bare Al(111) following nitrogen adsorption, 14.5 × 10¹⁴ cm⁻² N added, 0.83 nm² cell; r2SCAN+rVV10 (remark: a rebuilt layer, which a real surface needn't reach); mean net Bader charge before modification, lifted surface Al atoms bonded to 3 added N atoms 0.01 e; average Bader charge after modification on lifted surface Al bonded to 3 added N 2.47 e; average length of the intact Al–Al back bonds before surface modification, for a lifted surface Al that binds 3 added N 2.820 Å; avg. d(Al–Al) of intact backbonds after modification (lifted surface Al bound to 3 added N) 3.042 Å
substitutional Ag at the Pt site 1.0 Å below the Si-terminated PtSi(011) surface, axes b < a < c, Ag relaxes off the site; BEEF-vdW on rescaled rev-vdW-DF2 geometries (remark: the same calculation in rev-vdW-DF2 missed its lab check on pure metals); substitution energy of Ag for Pt relative to bulk Ag and bulk Pt 1.71 eV; energy of the impurity at this site relative to the same kind of site 4.0 Å deep (negative means more stable here) -0.52 eV
4H-SiC [P63mc, hexagonal], B substituting for Si neighboring B substituting for Si, 4H polytype, charge 0, on the Si site with 4 C at 1.89 to 1.90 Å; DFT (r2SCAN); Bader partial charge q on one carbon atom lying 1.5 Å from the defect center -1.91 e; mean QTAIM charge q(C) of 2 atoms 2.1 Å from the centre of the defect -2.60 e; mean QTAIM charge q(C) of 2 atoms 2.4 Å from the centre of the defect -2.58 e; Bader partial charge q on one silicon atom lying 2.4 Å from the defect center 2.69 e; Bader partial charge q on one silicon atom lying 2.5 Å from the defect center 2.69 e; Bader partial charge q on one carbon atom lying 3.0 Å from the defect center -2.59 e
loss of F⁻ from gaseous SeOF4⁻ to give SeOF3; ωB97M-V//ωB97X-D3(BJ) (remark: not checked against measurements); dissociation energy (T = 0 K) 3.47 eV
Nd-doped wurtzite GaN with Nd on 16.7% of cation sites, stress-free, one quasi-random Ga40Nd8N48 cell; DFT (r2SCAN) (remark: not checked against measurements); longitudinal bulk acoustic wave velocity along the c axis, open circuit 6.84 km/s
polar-face SiO2/4H-SiC interface model 2, O atom (bonded to 2 Si at 1.61 Å with an angle of 138°; 5.4 Å into the amorphous SiO2 from the interface at the C face (000-1) of 4H-SiC) in a stack; r2SCAN ΔSCF on HSE06 geometries (remark: atoms' shifts narrowly missed their lab check; one small model of the interface); EB − ⟨EB⟩ for O 1s (average taken inside the amorphous SiO2) -0.15 eV
amorphous InGaZnO4 with 6.9 OH per nm², In atom (in C5H8InO3; bonded to 3 O, and to 2 O of the surface) of the adsorbed product of the step O-In(acac)2* + H2O → O-In(OH)(acac)* + Hacac (earlier: In(acac)3 binds at O-H and loses acac as Hacac), coverage 0.86 per nm²; HSE06 ΔSCF on r2SCAN+rVV10 geometries (remark: its lab check passed, but had no case like this; one small patch, and a learned potential made the glass; the surface is metastable, as it has a lower form; the product may have lower forms); In 3d5/2 core-level shift with respect to the substrate line 0.70 eV
YAG (Y3Al5O12) [Ia-3d, cubic], B in an interstitial position; DD-RSH-CAM (remark: a lower state may be missing; a charge may not be stable; this method missed its lab check on levels); ZPL energy for hole capture by the 0 charge state 6.74 eV; relaxation energy E_rel (hole capture, initial charge 0) 1.37 eV; mean energy of the phonons coupled to hole capture by a centre of charge 0 88 meV; lower bound on the electron–phonon coupling strength (Huang–Rhys S) for hole capture at defect charge 0 15.6; classical energy barrier for hole capture by multiphonon emission at charge 0 5.26 eV; Eem (radiative h⁺ capture, initial charge 0) 5.37 eV
gas-phase dissociative ionization e⁻ + SiH3(OtBu) → SiH2(OtBu) + H⁺ + 2 e⁻; CCSD(T)//ωB97X-D3(BJ) (remark: not checked against measurements); thermodynamic energy threshold E_thr at 0 K 17.53 eV
the gas-phase dissociative ionization e⁻ + RhF2Cl → RhFCl + F⁺ + 2 e⁻; CCSD(T)//ωB97X-D3(BJ) (remark: not checked against measurements); thermodynamic energy threshold E_thr at 0 K 20.22 eV
vacancy-compensated Co-doped Pca2₁ ZrO2, Co on 9.38% of cation sites and vacancies on 4.69% of O sites, stress-free, one quasi-random Zr29Co3O61 cell, single domain, axis 1 the long one and 3 along the polarization as counted from fluorite; DFT (PBEsol) (remark: not checked against measurements; the gap is narrow, which makes responses unsure); piezoelectric tensor component e33 -0.74 C/m2; piezoelectric tensor component e31 -0.48 C/m2; piezoelectric tensor component e32 -1.12 C/m2; piezoelectric tensor component e15 -0.05 C/m2; piezoelectric tensor component e24 0.63 C/m2
gas-phase ion-pair formation e⁻ + SiMe(OMe)2 → Si(OMe)2⁺ + CH3⁻ + e⁻; CCSD(T)//ωB97X-D3(BJ) (remark: not checked against measurements); thermodynamic energy threshold E_thr at 0 K 10.19 eV
t-phase (P42/nmc) HfO2 with Si dopants on 6.25% of cation sites filling adjacent cation planes in turn, planes normal to b in the polar phase, stress-free, Hf30Si2O64 cell; DFT (PBEsol) (remark: not checked against measurements); tr(ε∞)/3 5.09
gaseous GeH(NH2), name: amidohydridogermanium; ωB97M-V without VV10//ωB97X-D3(BJ) (remark: not checked against measurements); mean static electronic polarisability 6.77 Å3
dissociative attachment of a free electron to BCl2I (gas phase, products BCl2⁻ and I); ωB97M-V//ωB97X-D3(BJ) (remark: not checked against measurements); thermodynamic energy threshold E_thr at 0 K 1.98 eV
threefold-coordinated Si atom with one dangling bond and three O neighbours, near the interface between SiO2 and Si0.75Ge0.25(001) strained to the Si lattice, 3.6 Å into the amorphous SiO2 from interface 2, total charge 0, reaction: Si-Cl + H2O → Si-OH + HCl; r2SCAN+rVV10 (remark: one path at one site in one model; not checked against measurements); transition-state energy relative to the isolated neutral passivated site and gas-phase H2O 0.79 eV; product-state energy referenced to the isolated neutral passivated defect and gaseous H2O -0.52 eV
the reaction SiH4* → SiH3* + H* on Ru(0001) precovered with 7.9 O per nm², 1.02 nm² cell; rev-vdW-DF2 (remark: this method missed its lab check on clean surfaces' barriers); reverse activation barrier from the separately adsorbed products 0.08 eV; transition-state energy relative to the gas-phase reactant -1.84 eV
reaction SiClI* → SiI* + Cl* on Si-terminated ZrSi2(021) (axes c < a < b); rev-vdW-DF2 (remark: not checked against measurements); energy of reaction with all species adsorbed separately -0.89 eV
a-In–Ga–Zn–O with cation ratio In:Ga:Zn = 3:1:2, O atom (bonded to 1 In, 1 Ga and 2 Zn; to 1 In, 1 Ga and 1 Zn without the defect; 3.52 Å from the defect) at interstitial H (charge +1; as a hydroxyl; nearest metals Zn at 2.4 Å, In at 2.7 Å, In at 2.7 Å, In at 2.7 Å and Ga at 3.4 Å); LAK on r2SCAN geometries (remark: such values missed their lab check; a learned potential made the glass); C_Q (e²qQ/h) of ¹⁷O 2.86 MHz
NH2OH binding to [Pb(H2O)6]²⁺ in water (giving [Pb(NH2OH)(H2O)5]²⁺ + H2O), ligand, in any protonation state: hydroxylamine; ωB97M-V/SMD//B3LYP-D4 with no outer waters (remark: this method missed its lab check; the method's mean absolute error on like measurements is 8.1 log units); log stability constant (log₁₀ K) at 25 °C 0.5; standard reaction free energy ΔG° at 25 °C -2.6 kJ/mol
fcc Ir [Fm-3m, cubic], vacancy-mediated Cu diffusion on the Ir sublattice, path: the lowest for long-range travel; RPBE; activation energy for migration 2.21 eV
amorphous Al2O3 surface with an OH density of 7.2 nm⁻², reaction O-H* + Mo(NtBu)2(NMe2)2 → O-Mo(NtBu)2(NMe2)* + HNMe2 (Mo(NtBu)2(NMe2)2 = bis(tert-butylimido)bis(dimethylamido)molybdenum) at a full inhibitor layer of ethanol (bound by EtOH + OH* → C2H5O* + H2O; 5.4 per nm²), 1.11 nm² cell, gas at 10 Pa; transition-state theory on rev-vdW-DF2//r2SCAN+rVV10 (remark: not checked against measurements; a surface atom is drawn up, over an unknown barrier; an unconfirmed saddle; crowded by its periodic images; one patch of a glass that a learned potential made; the slab has a lower form; with estimated vibrations); log10(k/s⁻¹) from the adsorbed state at 250 °C -16.4
clean Ge(001)-(2×1) surface, reaction P (adatom) + Ge (top layer) → P (top layer) + Ge (adatom) (an adatom's exchange into the top layer), 2.56 nm² cell; transition-state theory on RPBE//r2SCAN+rVV10 (remark: not checked against measurements); log10 of the rate coefficient for crossing the barrier, in s⁻¹, at 300 °C 7.9; log10 of the rate coefficient for crossing the barrier, in s⁻¹, at 400 °C 8.7; log10 of the rate coefficient for crossing the barrier, in s⁻¹, at 500 °C 9.2
cleavage of the Si–N bond of the silicon nitride cluster model Si(NH2)2F-NHSiH3 by H3PO4 in aqueous solution, 4 further explicit waters, etchant at 1 mol/L, associative path; ωB97M-V/C-PCM//B3LYP-D4 (remark: this method missed its lab check); free energy of the pre-reaction complex with respect to the isolated reactants at 25 °C 14.4 kJ/mol; ΔG‡(TS1) vs. separated reactants (Si–O formation, 25 °C) 18.9 kJ/mol; free energy of intermediate 1 (adduct) at 25 °C with respect to the separated reactants -31.6 kJ/mol; Gibbs free energy of TS2 (2 H transfers) relative to the separated reactants at 25 °C 7.4 kJ/mol; Gibbs free energy of the second intermediate (adduct) relative to the separated reactants at 25 °C -49.6 kJ/mol; relative Gibbs energy of the third transition state (Si-O bond formation, 25 °C, separated reactants = 0) -30.8 kJ/mol
bcc W, C in an interstitial position, in the lowest form on its migration path; DFT (r2SCAN) (remark: the same calculation in PBEsol missed its lab check); minimum principal component of the elastic dipole tensor (positive = expansive) 9.7 eV; second-largest principal component of the elastic dipole tensor (positive if the defect expands the lattice) 9.7 eV; P1 (elastic dipole principal values ordered P1 ≥ P2 ≥ P3, positive for dilatation of the crystal) 30.0 eV
As_2O≡Ga• centre near the interface of Al2O3 on Ga-terminated GaAs(001), 0.7 Å into the GaAs from interface 1, the upper cation-terminated (001) face of GaAs against Al2O3; hybrid DFT (HSE06) (remark: one site in one model; this method failed its lab check on Si and SiC; includes rebonding); mass-weighted distortion ΔQ (+1/-1) 15.7 amu^½ Å
reaction Ni(CO)4* → Ni(CO)3* + CO* on Al/Ni-terminated NiAl(110) precovered with 4.3 CO per nm², 0.94 nm² cell; harmonic transition-state theory on r2SCAN+rVV10//rev-vdW-DF2 (remark: the same calculation in rev-vdW-DF2 missed its lab check on clean surfaces' barriers; an adsorbed state may be short-lived; it may split as it lands; may be too fast, as any rise to the separated fragments isn't counted); log10 of the forward rate constant in s⁻¹ at 200 °C 11.3; log10 of the forward rate constant in s⁻¹ at 300 °C 11.6; log10 of the forward rate constant in s⁻¹ at 400 °C 11.8
gas-phase dissociation GeHMeCl2 → GeHMeCl + Cl; B2GP-PLYP-D3(BJ)//ωB97X-D3(BJ) (remark: not checked against measurements); BDE at 0 K 4.17 eV
InSb-I, Zn substituting for In; r2SCAN+rVV10 with HSE06 band edges + a hydrogenic model with r2SCAN's band mass (remark: an unsure finite-size correction; spin-orbit coupling matters here, and is left out; this method missed its lab check); trap level Et − Ev (0/−1) 0.02 eV; trap depth Ec − Et (0/−1) 0.34 eV [experiment: InSb (F-43m): defect level above the valence band 9.1 meV (for Zn, acceptor, In site, far-infrared absorption), defect level above the valence band 8 meV (for Zn, acceptor)]
S segregated at the Σ5 (210)[001] symmetric tilt grain boundary in bcc Mo, one solute atom per 0.89 nm²; DFT (PBEsol) (remark: only its sign in r2SCAN was checked against measurements); Rice-Wang change in work of separation per solute atom, solute at its most stable site on either fracture surface (negative if embrittling) -2.04 eV
gas-phase dissociation Cu(acac)⁺ → Cu + acac⁺ (rearranged), acac: acetylacetonato; ωB97M-V//ωB97X-D3(BJ) (remark: not checked against measurements; the double hybrid and the other functionals disagree); dissociation energy (T = 0 K) 3.96 eV
amorphous SiO2 with 4.1 OH per nm², MoO2Cl2 adsorbed on a full inhibitor layer of CF3COOH (bound by CF3COOH + OH* → C2O2F3* + H2O; 3.4 per nm²), 1.45 nm² cell, gas at 10 Pa; transition-state theory on ωB97M-V//r2SCAN+rVV10 (remark: not checked against measurements; one patch of a glass that a learned potential made; the slab has a lower form; with estimated vibrations); log10 of the equilibrium fractional coverage of the molecular (non-dissociated) precursor state at 400 °C, ignoring its reactions -9.8